Calculated properties

compound & symmetry & system & theory & calculated electronic band gap [eV] \\
\hline
W5MoN6 & Imm2 & +3% biaxial strain in the (001) plane & r²SCAN & 0.00 \\